First-principles data

[GGA-PBEsol] LaZnGa2 (R-3m), on the lattice of LaAuGa2: frequency of the lowest Γ-point optical mode (negative values denote imaginary frequencies) = 76.13 cm-1, phonon-induced electrical resistivity parallel to the basal plane at 300 K = 31.53 uOhm cm, phonon-limited electrical resistivity ρ_c at 300 K = 35.41 uOhm cm, total EPC strength λ = 0.459, electron mean free path λ (300 K) = 6.870 nm
[HSE] RuPtO4 (Cmmm), at a pressure of 6 GPa (remark: doubtful: the run may have ended in a false, metastable or unconverged electronic or spin state): frequency of the lowest Γ-point optical mode (negative values denote imaginary frequencies) = -1300 cm-1
[r²SCAN] Nb3Pd (Pm-3n), keeping the V3Pd lattice: frequency of the lowest Γ-point optical mode (negative values denote imaginary frequencies) = 100.8 cm-1
[MACE-MPA-0 (machine-learned potential)] IrCu2 (P-62m): frequency of the lowest Γ-point optical mode (negative values denote imaginary frequencies) = -30.30 cm-1
[r²SCAN] WMo2 (P-1), -1.5% (010) biaxial strain: frequency of the lowest Γ-point optical mode (negative values denote imaginary frequencies) = 126.2 cm-1
[GAM] Na3HCl2 (P-3m1): frequency of the lowest Γ-point optical mode (negative values denote imaginary frequencies) = 67.58 cm-1, one-third of the trace of the high-frequency dielectric tensor = 2.530, orientationally averaged refractive index in the long-wavelength limit = 1.591, signed birefringence (n_ε − n_ω) = -0.023
[DFT-LDA] Zr2N2Se (P63/mmc), at 4 GPa: frequency of the lowest Γ-point optical mode (negative values denote imaginary frequencies) = 81.99 cm-1
[GGA-PBEsol] GaAl3BP5 (R3m), +2% biaxial strain in the (0001) plane, other dimensions held: frequency of the lowest Γ-point optical mode (negative values denote imaginary frequencies) = 66.57 cm-1
[PET-OMAD-S (machine-learned potential)] CuGePS (R3m), +3.38% shear strain between [1-100] and [11-20]: frequency of the lowest Γ-point optical mode (negative values denote imaginary frequencies) = 65.62 cm-1
[PET-MAD-S 1.6 (machine-learned potential)] InGa5P3Sb3 (P3m1), (11-20) plane strained biaxially by -3%, remaining dimensions unchanged: frequency of the lowest Γ-point optical mode (negative values denote imaginary frequencies) = 23.59 cm-1
[HSE] cubic manganese hexafluorozirconate: frequency of the lowest Γ-point optical mode (negative values denote imaginary frequencies) = 28.03 cm-1
[GGA-PBEsol] La5YO9 (P31m): frequency of the lowest Γ-point optical mode (negative values denote imaginary frequencies) = 65.32 cm-1, one-third of the trace of the high-frequency dielectric tensor = 4.842, orientationally averaged refractive index in the long-wavelength limit = 2.200, signed birefringence (n_ε − n_ω) = -0.021
[GGA-PBEsol] LaAgMo2O8 (silver lanthanum molybdate) (I-4): frequency of the lowest Γ-point optical mode (negative values denote imaginary frequencies) = 72.07 cm-1, one-third of the trace of the high-frequency dielectric tensor = 5.049, orientationally averaged refractive index in the long-wavelength limit = 2.247, signed birefringence (n_ε − n_ω) = -0.039
[r²SCAN] MnFe5 (F-43m), at a pressure of 5 GPa: frequency of the lowest Γ-point optical mode (negative values denote imaginary frequencies) = 185.9 cm-1
[r²SCAN] LiBC4N4 (lithium tetracyanoborate) (P-43m): frequency of the lowest Γ-point optical mode (negative values denote imaginary frequencies) = 68.60 cm-1, one-third of the trace of the high-frequency dielectric tensor = 2.139, orientationally averaged refractive index in the long-wavelength limit = 1.462, signed birefringence (n_ε − n_ω) = 0.000
[GGA-PBEsol] Rb2CN2 (rubidium carbodiimide) (C2/m): frequency of the lowest Γ-point optical mode (negative values denote imaginary frequencies) = 55.38 cm-1, one-third of the trace of the high-frequency dielectric tensor = 2.888, orientationally averaged refractive index in the long-wavelength limit = 1.699
[r²SCAN] K2NiF4-type C2S, +1% (100) biaxial strain: frequency of the lowest Γ-point optical mode (negative values denote imaginary frequencies) = 196.1 cm-1, one-third of the trace of the high-frequency dielectric tensor = 3.497, orientationally averaged refractive index in the long-wavelength limit = 1.870 [observed: unstrained Ca2SiO4 (β (larnite), P21/c): refractive index = 1.715 (at 589 nm)]
[SevenNet-0 (machine-learned potential)] V3Mo5 (P4/mmm): frequency of the lowest Γ-point optical mode (negative values denote imaginary frequencies) = 46.28 cm-1
[optPBE-vdW] ordered CuIn0.5Ga0.5 (P4/mmm), keeping the Ir2InGa lattice: frequency of the lowest Γ-point optical mode (negative values denote imaginary frequencies) = 66.30 cm-1
[HSE] L12 TaCo3, +1.5% (001) biaxial strain: frequency of the lowest Γ-point optical mode (negative values denote imaginary frequencies) = 170.1 cm-1
[r²SCAN] L10 NiPt: frequency of the lowest Γ-point optical mode (negative values denote imaginary frequencies) = 176.6 cm-1
[r²SCAN] LaMgNi2Ga2 (P-3m1), at a pressure of 9 GPa: frequency of the lowest Γ-point optical mode (negative values denote imaginary frequencies) = 105.4 cm-1
[PET-OMat-S (machine-learned potential)] ordered Mg0.5Cd0.5GeAs2 (I-4): frequency of the lowest Γ-point optical mode (negative values denote imaginary frequencies) = 50.82 cm-1
[r²SCAN] TaVMoRu (P4mm), (100) plane strained biaxially by +1.5%, remaining dimensions unchanged: frequency of the lowest Γ-point optical mode (negative values denote imaginary frequencies) = 119.2 cm-1